TaN (space group P-6m2), Br migration by the interstitial mechanism, at rest Br takes a site of N and pushes that atom out, in the fastest direction, along [001], under 1 bar each of HBr and H2, as if the solution stayed dilute and no compound formed; RPBE + harmonic transition-state theory on rescaled r²SCAN geometries and vibrations (remark: not checked against measurements; the small cell strains the interstitial, raising its energy; the small cell strains the saddle, raising its energy; a lower path may have been missed; reaching this path from the most stable site may cost more); log₁₀ of the permeability Φ (atoms m⁻¹ s⁻¹) at 100 °C: -211.8; log₁₀ of the permeability Φ (atoms m⁻¹ s⁻¹) at 400 °C: -110.1; log₁₀ of the permeability Φ (atoms m⁻¹ s⁻¹) at 800 °C: -62.9
Ni2Al3 (space group P-3m1), F migration by the interstitial mechanism, in the fastest direction, within the (001) plane, under 1 bar each of HF and H2, as if the solution stayed dilute and no compound formed; RPBE + harmonic transition-state theory on rescaled r²SCAN geometries and vibrations (remark: not checked against measurements; the barrier within one plane is at rougher settings; one saddle of the network is mostly a move of host atoms, with an assumed prefactor; one hop wasn't confirmed by a DFT saddle, so a barrier may be higher; reaching this path from the most stable site may cost more); log₁₀ of the permeability Φ (atoms m⁻¹ s⁻¹) at 100 °C: -2.4; log₁₀ of the permeability Φ (atoms m⁻¹ s⁻¹) at 400 °C: 6.5; log₁₀ of the permeability Φ (atoms m⁻¹ s⁻¹) at 800 °C: 10.8
Nb2N (space group P-31m), F migration by the interstitial mechanism, in the fastest direction, within the (001) plane, under 1 bar of F2, as if the solution stayed dilute and no compound formed; RPBE + harmonic transition-state theory on rescaled r²SCAN geometries and vibrations (remark: not checked against measurements; one hop wasn't confirmed by a DFT saddle, so a barrier may be higher); log₁₀ of the permeability Φ (atoms m⁻¹ s⁻¹) at 100 °C: 10.4; log₁₀ of the permeability Φ (atoms m⁻¹ s⁻¹) at 400 °C: 13.5; log₁₀ of the permeability Φ (atoms m⁻¹ s⁻¹) at 800 °C: 15.1
ZrN (space group Fm-3m, cubic), interstitial sulfur diffusion, at rest S takes a site of N and pushes that atom out, under 1 bar of S2, as if the solution stayed dilute and no compound formed; r²SCAN+rVV10 + harmonic transition-state theory on rescaled r²SCAN geometries and vibrations (remark: not checked against measurements; the lowest interstitial has a host atom off its site, which may take a high barrier to reach; in the undisturbed crystal it would dissolve less, bind to vacancies much more strongly and perhaps move faster; the small cell strains the interstitial, raising its energy; the small cell strains the saddle, raising its energy; a lower path may have been missed); log₁₀ of the permeability Φ (atoms m⁻¹ s⁻¹) at 100 °C: -88.3; log₁₀ of the permeability Φ (atoms m⁻¹ s⁻¹) at 400 °C: -41.2; log₁₀ of the permeability Φ (atoms m⁻¹ s⁻¹) at 800 °C: -19.4
WSi2 (space group I4/mmm, tetragonal), interstitial chlorine diffusion, in the fastest direction, within the (001) plane, under 1 bar each of HCl and H2, as if the solution stayed dilute and no compound formed; RPBE + harmonic transition-state theory on rescaled r²SCAN geometries and vibrations (remark: not checked against measurements); log₁₀ of the permeability Φ (atoms m⁻¹ s⁻¹) at 100 °C: -132.7; log₁₀ of the permeability Φ (atoms m⁻¹ s⁻¹) at 400 °C: -65.9; log₁₀ of the permeability Φ (atoms m⁻¹ s⁻¹) at 800 °C: -34.8
VN (space group P-6m2, hexagonal), interstitial chlorine diffusion, at rest Cl takes a site of N and pushes that atom out, in the fastest direction, along [001], under 1 bar each of HCl and H2, as if the solution stayed dilute and no compound formed; PBEsol + harmonic transition-state theory on rescaled r²SCAN geometries and vibrations (remark: not checked against measurements; the lowest interstitial has a host atom off its site, which may take a high barrier to reach; in the undisturbed crystal it would dissolve less, bind to vacancies much more strongly and perhaps move faster; the small cell strains the interstitial, raising its energy; the small cell strains the saddle, raising its energy; one saddle of the network is mostly a move of host atoms, with an assumed prefactor; a lower path may have been missed); log₁₀ of the permeability Φ (atoms m⁻¹ s⁻¹) at 100 °C: -175.1; log₁₀ of the permeability Φ (atoms m⁻¹ s⁻¹) at 400 °C: -89.3; log₁₀ of the permeability Φ (atoms m⁻¹ s⁻¹) at 800 °C: -49.4
MoP (space group P-6m2), F migration by the interstitial mechanism, in the fastest direction, along [001], under 1 bar of F2, as if the solution stayed dilute and no compound formed; RPBE + harmonic transition-state theory on rescaled r²SCAN geometries and vibrations (remark: not checked against measurements); log₁₀ of the permeability Φ (atoms m⁻¹ s⁻¹) at 100 °C: -30.0; log₁₀ of the permeability Φ (atoms m⁻¹ s⁻¹) at 400 °C: -8.4; log₁₀ of the permeability Φ (atoms m⁻¹ s⁻¹) at 800 °C: 1.7
TiSi2 (space group Cmcm, orthorhombic), interstitial bromine diffusion, at rest Br takes a site of Si and pushes that atom out, in the fastest direction, along [001], under 1 bar of Br2, as if the solution stayed dilute and no compound formed; r²SCAN + harmonic transition-state theory (remark: not checked against measurements; the lowest interstitial has a host atom off its site, which may take a high barrier to reach; the small cell strains the saddle, raising its energy; one hop wasn't confirmed by a DFT saddle, so a barrier may be higher; a lower path may have been missed; reaching this path from the most stable site may cost more); log₁₀ of the permeability Φ (atoms m⁻¹ s⁻¹) at 100 °C: -103.4; log₁₀ of the permeability Φ (atoms m⁻¹ s⁻¹) at 400 °C: -49.6; log₁₀ of the permeability Φ (atoms m⁻¹ s⁻¹) at 800 °C: -24.5